Formula & Symmetry & System & Method & net spin magnetic moment per cell [μB] & Largest atomic spin magnetic moment [μB] \\
\hline
manganese(II) sulfide & I-4m2, no. 119 & Bi incorporated on the Mn sublattice, 1 out of 16 & LDA & 4.003 & 4.059 \\